First-principles data

PBEsol predicts that Si: silicon with 1 Al, 1 Si and 1 H added, in charge state +2, structure fb1b72 has an energy change from the start of 0.00 eV.